Computed values

crystal & system & functional & remark & ω$_{harm}$ [cm^-1] & harmonic vibrational frequency upon H-to-D isotopic substitution [cm^-1] \\
\hline
α-cristobalite SiO2(101) with 4.9 single silanols per nm² & band of the rock of CH3 bonded to Hf (the lower in wavenumber of 2 such; one mode per cell) at the reacting site after the step O-H* + Hf(MeCp)2Me(OMe) → O-Hf(MeCp)2Me* + MeOH, 1.6 nm² cell & r2SCAN+rVV10 & such values missed their lab check in r2SCAN+rVV10; the product may have lower forms & 598 & 456 \\